Calculated properties

- Sn in +3% strained Si(001) in the presence of Cl (Δμ = −0.04 eV): r2SCAN surface energy γ 0.418 J m⁻², chemical-potential margin to the nearest phase boundary 0.96 eV, seg. energy -0.0849 eV